- B₈N₈O₆Ti₃ (space group No. 147): hybrid DFT (HSE06) calculated band-gap energy 0.96 eV
- tellurium (Te) (space group No. 166), (0001) facet: r2SCAN+D4 WF 4.78 eV [experiment: Te (P3121): work function = 4.8 eV (approximate value)]
- Ba₁₁Bi₄Te₅ (space group No. 9), (110) facet: r2SCAN+rVV10 (remark: may be polar) surface energy 0.55 J/m²
- AlAs₂K₂Pd₅ (space group No. 139): DFT (r2SCAN) formation energy per atom -0.60 eV/atom